Crystal  Symmetry  Case  Method  Remark  Result
γ-Nb4N3  I4/mmm  Ag atom occupying a Nb lattice site (AgNb) (5-fold site), 1/20 substitution  r²SCAN  -  unit-cell parameter a 4.414 Å; lattice parameter c 8.607 Å; mean dopant-site bond length (CN = 5) 2.471 Å; per-atom volume change ΔV/V0 0.748 %
Mo4C3  R3m  -  r²SCAN  doubtful: the average over energy may be far from the value at the Fermi level itself, and can even change the other way  density of electronic states g(E) within roughly 0.4 eV on either side of the Fermi level 0.540 states/eV per atom